{"formula": "La2BiSbO4Te2", "sg": "Amm2", "xc": "HSE06", "energy of mixing from LaBiO2Te and LaSbO2Te in the I4mm structure [meV/atom]": -11.85}